C1 Si1 V3 (space group Cmcm) by DFT-r2SCAN → bulk modulus 230 GPa
Be3 Ge1 Ti2 (space group P63/mmc) by DFT-r2SCAN → bulk modulus 137 GPa